Computed values

* CaPdCuGa2 (space group I-4m2), at p = 10 GPa: PBEsol+DMFT maximum dynamically screened moment of a d shell in the paramagnetic state 0.012 μB, maximum equal-time d-shell moment 0.694 μB, quasiparticle mass renormalisation 1.004